Calculated properties

Zn2Sc2O5 (R3m), 300 K by r2SCAN => cutoff frequency for 50% of the phonon heat transport 80 cm⁻¹, cutoff frequency for 90% of the phonon heat transport 229 cm⁻¹
Ni2TiO4 (Fd-3m) by PBEsol+U => frequency of the most intense IR-active phonon 613 cm⁻¹, absolute infrared intensity of the most intense band 4445 km/mol, sum of infrared (IR) band intensities 5864 km/mol, highest polar LO phonon frequency 778 cm⁻¹
BaAg6O4 (Pnna) by r2SCAN => average frequency weighted by the Ag partial VDOS 97 cm⁻¹, average frequency weighted by the Ba partial VDOS 98 cm⁻¹, average frequency weighted by the O partial VDOS 374 cm⁻¹
InGa3N4 (Cm), hole carriers by HSE06 with spin–orbit coupling => S (900 K, doping 1e+18 cm⁻³) 748 μV/K, S (900 K, doping 1e+19 cm⁻³) 550 μV/K, S (900 K, doping 1e+20 cm⁻³) 356 μV/K, S (900 K, doping 1e+21 cm⁻³) 184 μV/K